formula & symmetry & case & method & remark & result \\
\hline
InAl₄P₂As₃ & R3m & uniaxial strain ε = +2% along [0001] & GGA-PBEsol & - & hole effective mass m_h* harmonically averaged over directions 0.242 m_0; ΔE vs. the undeformed cell 3.523 meV per atom; tension-positive uniaxial stress 2.493 GPa \\
Y3LuO6 & R3 & +3.6% biaxial strain in the (0001) plane, other dimensions held & GGA-PBE & - & hole effective mass m_h* harmonically averaged over directions 1.334 m_0; average in-plane normal stress (+ tensile, − compressive) 11.76 GPa \\
AlVO4 & I41/a & - & PBEsol+U & - & hole effective mass m_h* harmonically averaged over directions 1.492 m_0 \\
Ga₃PAs₂ & Cc & (010)-plane biaxial strain: +2.25%, cell clamped out of plane & r²SCAN & - & hole effective mass m_h* harmonically averaged over directions 0.139 m_0; ΔE vs. the undeformed cell 12.17 meV per atom; average in-plane normal stress (+ tensile, − compressive) 3.905 GPa \\
Lu₄AlNbO₁₀ & Cc & -2.4% equibiaxial strain in (100) & GGA-PBE & doubtful & hole effective mass m_h* harmonically averaged over directions 4.550 m_0; ΔE vs. the undeformed cell 7.231 meV per atom \\
PbSi₄C₅ & R3m & +1.2% equibiaxial strain in (0001) & GGA-PBE & doubtful: the gap is so narrow that the bands may be inverted & hole effective mass m_h* harmonically averaged over directions 0.629 m_0 \\
Mg₄TiSiO₈ & F4̄3m & - & GGA-PBEsol & - & hole effective mass m_h* harmonically averaged over directions 2.143 m_0; Voigt–Reuss–Hill shear modulus 94.36 GPa; aggregate Young's modulus Y (VRH) 239.0 GPa; elastic stiffness constant C11 281.3 GPa; elastic stiffness constant C12 115.4 GPa \\
brannerite-type cadmium metavanadate & C2/m & - & r2SCAN+rVV10 & - & hole effective mass m_h* harmonically averaged over directions 1.126 m_0 \\
rhombohedral KNbO3 & R3m & - & r²SCAN & doubtful & hole effective mass m_h* harmonically averaged over directions 1.691 m_0 \\
Ba₂ZrPbO₆ & Fm3̄m & -3% equibiaxial strain in (001) & PBE+rVV10L & doubtful & hole effective mass m_h* harmonically averaged over directions 1.201 m_0 \\
WMoS₄ & - & 2D slab, ε_biax = +1% in plane & r²SCAN & - & hole effective mass m_h* harmonically averaged over directions 1.955 m_0; ΔE vs. the undeformed cell 3.068 meV per atom; mean normal membrane stress (tension positive) 1.768 N/m \\
InGaSeTe & P6̄m2 & - & r2SCAN+D3(BJ) & - & hole effective mass m_h* harmonically averaged over directions 0.211 m_0 \\
Sc₃BiO₆ & R3 & - & TASK & - & hole effective mass m_h* harmonically averaged over directions 4.879 m_0 \\
cubic HfO2 & Fm-3m & - & rSCAN & - & hole effective mass m_h* harmonically averaged over directions 0.708 m_0 \\
scandium aluminate (ScAlO₃) & R3 & R3 ordering, 71% unlike pairs & GGA-PBEsol & - & hole effective mass m_h* harmonically averaged over directions 1.166 m_0; E − E(R3c ordering) 34.55 meV per atom \\
Ga₃AlB₂N₆ & Amm2 & - & vdW-DF-cx & doubtful & hole effective mass m_h* harmonically averaged over directions 0.607 m_0 \\
NaIO₂F₂ & Cmcm & - & LDA & doubtful & hole effective mass m_h* harmonically averaged over directions 2.031 m_0 \\
Cs2AgSbCl6 double perovskite & Fm-3m & - & LAK & - & hole effective mass m_h* harmonically averaged over directions 0.448 m_0 \\
InGaSSe & Cm & - & LDA & - & hole effective mass m_h* harmonically averaged over directions 0.286 m_0 \\
LuSbO₄ & P2₁2₁2 & - & GGA-PBE & - & hole effective mass m_h* harmonically averaged over directions 1.666 m_0; Voigt–Reuss–Hill shear modulus 60.80 GPa; aggregate Young's modulus Y (VRH) 160.7 GPa; Poisson's ratio (Hill) 0.321; longitudinal acoustic velocity (polycrystalline average) 5.463 km s⁻¹ \\
Mg5SeTe4 & R3m & - & GGA-PBEsol & - & hole effective mass m_h* harmonically averaged over directions 0.463 m_0 \\
sodium hydroxide (NaOH) & Pbcm & +1.5% equibiaxial strain in (010) & LDA & doubtful: it relaxed to a cell whose proportions differ from the given one's by over 8% & hole effective mass m_h* harmonically averaged over directions 1.296 m_0; average in-plane normal stress (+ tensile, − compressive) 1.205 GPa \\
Ga₃ScO₆ & Cm & -2.4% equibiaxial strain in (001) & GGA-PBEsol & - & hole effective mass m_h* harmonically averaged over directions 3.266 m_0; ΔE vs. the undeformed cell 12.52 meV per atom; average in-plane normal stress (+ tensile, − compressive) -7.039 GPa \\
KNa₂AgO₂ & I4mm & - & PBEsol+D4 & - & hole effective mass m_h* harmonically averaged over directions 1.996 m_0; Voigt–Reuss–Hill shear modulus 6.96 GPa; aggregate Young's modulus Y (VRH) 19.77 GPa; elastic stiffness constant C11 72.75 GPa; elastic stiffness constant C12 13.54 GPa \\
CsRbI₈ & Pc & - & GGA-PBE & doubtful & hole effective mass m_h* harmonically averaged over directions 1.942 m_0 \\
Sc₃In₂Al₃N₈ & Cm & - & r²SCAN & - & hole effective mass m_h* harmonically averaged over directions 0.526 m_0 \\
CaMgS₂ & P4/mmm & - & r²SCAN & - & hole effective mass m_h* harmonically averaged over directions 0.495 m_0 \\
YLuO₃ & R32 & +2% equibiaxial strain in (112̄0) & GGA-PBE & doubtful & hole effective mass m_h* harmonically averaged over directions 2.981 m_0 \\
LiPN2 & I-42d & - & r²SCAN & - & hole effective mass m_h* harmonically averaged over directions 1.240 m_0 \\
NaLiH₂ & P4/mmm & -2% equibiaxial strain in (001) & GGA-PBEsol & - & hole effective mass m_h* harmonically averaged over directions 0.628 m_0; ΔE vs. the undeformed cell 2.681 meV per atom; average in-plane normal stress (+ tensile, − compressive) -1.544 GPa \\
corundum-type lutetium sulfide & - & - & rSCAN & - & hole effective mass m_h* harmonically averaged over directions 0.540 m_0 \\
CdMn₂ZnTe₄ & R3m & uniaxial strain ε = +1.6% along [112̄0] & PW91 & - & hole effective mass m_h* harmonically averaged over directions 0.204 m_0; max. atomic spin moment m_s 4.717 μB \\